First-principles data

At the PBEsol on rescaled r2SCAN geometries level, the Al_Mo–Cl_Mo defect pair in Mo (space group Im-3m, No. 229) (supercell with 108 lattice sites) (remark: not checked against measurements; may not be converged with the k-mesh; only an order of magnitude, with no vibrational entropy) shows a log₁₀ K$_{eq}$ for the pairing reaction X + Y ⇌ XY at 100 °C (dilute limit, concentrations normalized per host atom) of 1.1 and a log₁₀ K$_{eq}$ for the pairing reaction X + Y ⇌ XY at 400 °C (dilute limit, concentrations normalized per host atom) of 0.9.
At the r²SCAN level, the Ta_Nb-O_i pair in Nb (space group Im-3m, No. 229) (supercell with 108 lattice sites) (remark: not checked against measurements; only an order of magnitude, with no vibrational entropy) shows a log₁₀ K$_{eq}$ for the pairing reaction X + Y ⇌ XY at 100 °C (dilute limit, concentrations normalized per host atom) of 1.3 and a log₁₀ K$_{eq}$ for the pairing reaction X + Y ⇌ XY at 400 °C (dilute limit, concentrations normalized per host atom) of 1.1.
At the r²SCAN level, the Al-Cl complex (substitutional Al and off-center substitutional Cl on two Ru sites) in Ru (space group P6$_{3}$/mmc, No. 194) (supercell with 96 lattice sites) (remark: not checked against measurements; may include binding to the vacancy beside Cl; the interaction reaches far, so further shells and periodic images may matter; only an order of magnitude, with no vibrational entropy) shows a log₁₀ K$_{eq}$ for the pairing reaction X + Y ⇌ XY at 100 °C (dilute limit, concentrations normalized per host atom) of 3.7 and a log₁₀ K$_{eq}$ for the pairing reaction X + Y ⇌ XY at 400 °C (dilute limit, concentrations normalized per host atom) of 2.5.
According to PBEsol on rescaled r2SCAN geometries, the F-O pair (F off-centre on a vacant Co site and interstitial O) in Co (space group Fm-3m) (108-site supercell) (remark: not checked against measurements; may include binding to the vacancy beside F; the interaction reaches far, so further shells and periodic images may matter; only an order of magnitude, with no vibrational entropy) has a log₁₀ K$_{eq}$ for the pairing reaction X + Y ⇌ XY at 100 °C (dilute limit, concentrations normalized per host atom) of 15.7 and a log₁₀ K$_{eq}$ for the pairing reaction X + Y ⇌ XY at 400 °C (dilute limit, concentrations normalized per host atom) of 8.7.
At the RPBE on rescaled r2SCAN geometries level, the C_Ni–N_Ni defect pair, with both C and N off-center, in NiSi (space group Pnma, No. 62) (MnP-type structure, 96-site supercell) (remark: not checked against measurements; may include binding to the vacancies beside the guests; the two sharing one site, which wasn't tried, may be lower; the interaction reaches far, so further shells and periodic images may matter; only an order of magnitude, with no vibrational entropy) shows a log₁₀ K$_{eq}$ for the pairing reaction X + Y ⇌ XY at 100 °C (dilute limit, concentrations normalized per host atom) of 15.9 and a log₁₀ K$_{eq}$ for the pairing reaction X + Y ⇌ XY at 400 °C (dilute limit, concentrations normalized per host atom) of 9.0.
According to r²SCAN, the Cl-O complex (substitutional Cl and off-center substitutional O on two Ni sites) in NiAl (space group Pm-3m, No. 221) (CsCl-type structure, 108-site supercell) (remark: not checked against measurements; may include binding to the vacancy beside O; the two sharing one site, which wasn't tried, may be lower; the interaction reaches far, so further shells and periodic images may matter; only an order of magnitude, with no vibrational entropy) has a log₁₀ K$_{eq}$ for the pairing reaction X + Y ⇌ XY at 100 °C (dilute limit, concentrations normalized per host atom) of 9.8 and a log₁₀ K$_{eq}$ for the pairing reaction X + Y ⇌ XY at 400 °C (dilute limit, concentrations normalized per host atom) of 5.9.